First-principles data

ZrHfC2 (space group P6_3/mmc, #194); r2SCAN-L (remark: doubtful: it includes the strain energy of another functional's geometry); formation energy -0.97 eV per atom
ZrSnSi2O8 (space group P2/c), 2 + 2 superlattice; MACE-MPA-0+D3(BJ) (machine-learned potential); shear modulus (Hill average) 85.59 GPa; Young's modulus (Hill average) 227.1 GPa; Poisson's ratio (Hill average) 0.327; longitudinal speed of sound in a polycrystal 7.798 km/s; transverse speed of sound in a polycrystal 3.958 km/s; elastic Debye temperature 613.4 K
YbPt2As2 (space group Fmmm); HSE06; calculated band gap 0.00 eV
V2MnAl (space group P42/mmc); PET-OMat-S (machine-learned potential); volume 12.8 Å³ per atom
TlRbLi2TeSe (space group Pmm2), 3 + 3 superlattice; r²SCAN; calculated band gap 1.66 eV
AuCu2Pt2Ba (space group Cccm, #66); PBEsol; density of states within about 0.4 eV of the Fermi level 0.438 states/eV per atom
beta-cristobalite SiO2 (space group I-42d, #122); GW (G₀W₀@r2SCAN); calculated band gap 9.06 eV [experiment: SiO2 (amorphous, fused silica): band gap 9.0 eV (298 K)]
AgCuPd4La4 (space group Pmmm, #47), 1:1 superlattice; r²SCAN; mean distance from Cu to its 2 nearest neighbours 2.626 Å